Simulation summary

optB86b-vdW predicts that Ag4Au4Se3S in Cm (remark: doubtful: it includes the strain energy of another functional's geometry) has a mixing enthalpy with respect to P21/m AgAuS and P21/m AgAuSe of 4.408 meV/atom.
DFT-r2SCAN gives YMn2SiP in I4mm a density of states N(E) averaged over approximately E_F ± 0.2 eV of 0.326 states/eV per atom, a spin polarisation of the electronic states near the Fermi level of 5.09 % and a largest local magnetic moment (spin contribution) of 2.248 Bohr magnetons.
rVV10 predicts that PtSeTe in P-3m1 (-0.75% uniaxial strain along [1-100]) has a calculated band gap E_g of 0.00 eV.
DFT-HSE06 gives V4CrFe in P4/mmm (remark: without LO-TO splitting) a maximum zone-center phonon frequency (no LO-TO splitting) of 374 cm⁻¹.
DFT-PBEsol predicts that MnNiAl2 in Cmmm has an atomic volume of 12.2 Å^3/atom.
DFT-PBEsol predicts that AlPO2S2 in P1 has a bulk modulus K of 26 GPa.
DFT-PBEsol gives ZnGa2SnN4 in I-4 a Debye temperature from elastic wave velocities of 522.7 K.
DFT-PBEsol gives AgTlS in P3m1 (on the lattice of KTlS) (remark: doubtful: the gap is so narrow that the bands may be crossed or inverted) a calculated smallest valence-to-conduction band gap at the same k-point of 0.066 eV.
DFT-r2SCAN predicts that CaNiMnGe2 in I-4m2 has a ρ_calc of 5.702 g cm⁻³, an average nearest-neighbor distance of 2.578 angstrom, an a-axis lattice constant of 4.082 angstrom, a unit cell dimension c of 10.45 angstrom and a mean distance between the nickel site and the 4 closest atoms of 2.433 angstrom.
DFT-PBEsol gives SrCa4CdSe6 in C2/m a lowest optical-branch frequency at the BZ center (negative for an imaginary mode) of 55.93 cm⁻¹.
DFT-r2SCAN gives Ta4NbW in C2/m (-0.8% biaxial strain in the (010) plane) a lowest optical-branch frequency at the BZ center (negative for an imaginary mode) of 109.5 cm⁻¹.
DFT-HSE06 gives TaRhNiMn in I-4m2 (remark: doubtful: it relaxed to a cell whose proportions differ from the given one's by over 8%) an atomic volume of 14.2 Å^3/atom.
DFT-PBEsol predicts that ZrAuAl in Cmcm has an atomic volume of 17.9 Å^3/atom.
PET-MAD-S 1.6 (machine-learned potential) gives ordered Cs0.75K0.25Au in Pm-3m a formation energy of -0.25 eV per atom.
AK13 gives Ba2TiPbO6 in Amm2 a mean electronic dielectric constant ε_∞ of 5.133 and a long-wavelength refractive index n_∞ averaged over polarisation directions of 2.265.
DFT-r2SCAN predicts that stannite CuZn2GaSe4 in I-42m has a ρ_calc of 5.406 g cm⁻³, an average nearest-neighbor distance of 2.426 angstrom, an a-axis lattice constant of 5.640 angstrom, a unit cell dimension c of 11.20 angstrom and a mean distance between the zinc site and the 4 closest atoms of 2.452 angstrom.